Simulation summary

HISS+SOC run on SrGaBi (100) in Pnma, film 12.5 angstroms in thickness (remark: doubtful: it includes the strain energy of another functional's geometry) finished: surface energy σ = 0.69 J/m2
PBEsol run on InAlSe2 (001) in C2/c, film 22.1 angstroms in thickness finished: surface energy σ = 0.49 J/m2
r²SCAN run on RuCo2CuAl4 (100) in I4/mmm, film 7.9 angstroms in thickness finished: surface energy σ = 2.09 J/m2
PBEsol run on ScZrSnC (11-20) in P-6m2, film 6.7 angstroms in thickness finished: surface energy σ = 1.93 J/m2
HSE03 run on MgZn2SSe2 (100) in I-4m2, film 7.9 angstroms in thickness (remark: doubtful: it includes the strain energy of another functional's geometry) finished: surface energy σ = 0.40 J/m2
PET-MAD-S 1.6 (machine-learned potential) run on Rh2Pd7 (10-10) in P-31m, film 4.1 angstroms in thickness finished: surface energy σ = 2.07 J/m2
HSE06 run on Fe2NiGa (100) in I4/mmm, film 6.9 angstroms in thickness (remark: doubtful: it includes the strain energy of another functional's geometry) finished: surface energy σ = 1.78 J/m2
MS-PBEl run on Cu2HgSiSSe3 (010) in Cm, film 4.0 angstroms in thickness (remark: doubtful: it includes the strain energy of another functional's geometry) finished: surface energy σ = 0.20 J/m2
PBEsol run on Cu3Au-type TiIr3 (311), film 5.8 angstroms in thickness finished: surface energy σ = 3.46 J/m2
MACE-MPA-0 (machine-learned potential) run on Sr5CaO6 in C2/m, (010) surface, 16.1 Å film finished: surface energy σ = 1.09 J/m2
PBEsol+SOC run on CeAgGe (11-20) in P63mc, film 6.7 angstroms in thickness finished: surface energy σ = 1.28 J/m2
HSE06 run on IrIn3 (100) in Pnma, film 7.5 angstroms in thickness (remark: doubtful: it includes the strain energy of another functional's geometry) finished: surface energy σ = 1.08 J/m2
MACE-MPA-0 (machine-learned potential) run on ScCuSnS3 in Cmc21, (110) surface, 3.6 Å film finished: surface energy σ = 0.36 J/m2
PET-OMAD-S (machine-learned potential) run on HgZn4S4Se (100) in Imm2, film 5.8 angstroms in thickness finished: surface energy σ = 0.45 J/m2
PBEsol run on La2AsSb in P63/mmc, (11-20) surface, 11.0 Å film finished: surface energy σ = 0.98 J/m2
r2SCAN+SOC run on Cs2TeCl4Br2 (100) in I4/mmm, film 3.8 angstroms in thickness (remark: doubtful: it includes the strain energy of another functional's geometry) finished: surface energy σ = 0.12 J/m2
r²SCAN run on CaNi2In2 (001) in C2/m, film 9.7 angstroms in thickness finished: surface energy σ = 1.13 J/m2
SevenNet-0 (machine-learned potential) run on ULa2O6 in P-3m1, (11-20) surface, 7.8 Å film finished: surface energy σ = 0.73 J/m2
r2SCAN+SOC run on Pd3AuSn (001) in C2/c, film 4.6 angstroms in thickness (remark: doubtful: it includes the strain energy of another functional's geometry) finished: surface energy σ = 1.10 J/m2
PET-OMat-S (machine-learned potential) run on RbUAuTe3 (110) in Cmcm, film 12.5 angstroms in thickness finished: surface energy σ = 0.32 J/m2
HSE06 run on GaAlAsSb (010) in Pmm2, film 6.3 angstroms in thickness finished: surface energy σ = 0.67 J/m2
r²SCAN run on Y2Rh3Si in P63/mmc, (10-10) surface, 14.2 Å film finished: surface energy σ = 1.75 J/m2
rigid-ion Morse (force field) run on Mg3ZnO4 (100) in P4/nmm, film 6.0 angstroms in thickness finished: surface energy σ = 1.98 J/m2
BEEF-vdW run on Zr3AlN (110) in Cmcm, film 6.4 angstroms in thickness (remark: doubtful: it includes the strain energy of another functional's geometry) finished: surface energy σ = 2.08 J/m2